DFT results

According to r²SCAN, Pd₃Sr₂Ge₄Si (space group P4̄m2) has a N_4d(EF) of Sr in states/(eV·Sr atom) of 0.32, a N_4d(EF) of Pd in states/(eV·Pd atom) of 0.23, a N_4s(EF) of Ge in states/(eV·Ge atom) of 0.060, a N_4p(EF) of Ge in states/(eV·Ge atom) of 0.41 and a N_3p(EF) of Si in states/(eV·Si atom) of 0.18.